DFT results

Cd2SSe (space group R3m), +1.5% biaxial strain in the (0001) plane by MS1 => volume per atom 27.9 Å³ per atom
KRb₃Sr₄Bi₄ intermetallic (space group I4mm, No. 107), biaxial ε∥ = +1.2%, (001) plane by HSE06 => volume per atom 48.4 Å³ per atom